First-principles data

GGA-PBE predicts that the Ni-Cu-Al compound Ni2CuAl3 in P4mm (+2.4% uniaxial strain along [001], other dimensions held) has a density of states within about 0.2 eV of the Fermi level of 0.351 states/eV per atom.
GGA-PBEsol predicts that PbSiGe2 in P-4m2 (+2.4% uniaxial strain along [100]) (remark: doubtful) has a density of states within about 0.2 eV of the Fermi level of 0.100 states/eV per atom.
GGA-PBEsol gives β-tin in I41/amd a density of states within about 0.2 eV of the Fermi level of 0.471 states/eV per atom and a mean Fermi velocity of 12.85 10⁵ m/s.
r2SCAN meta-GGA predicts that the Ru-Pt-Ni compound Ru2PtNi in P3m1 (-1.5% biaxial strain in the (0001) plane, other dimensions held) (remark: doubtful: the k-mesh, or the interpolation on it, may be too coarse) has a density of states within about 0.2 eV of the Fermi level of 1.192 states/eV per atom.